First-principles data

ferroelectric LiNbO3 in R3c, Pt on Nb's site | r²SCAN (remark: this charge state isn't settled) | Bader charge on Pt for defect charge state q = -3: 1.26 e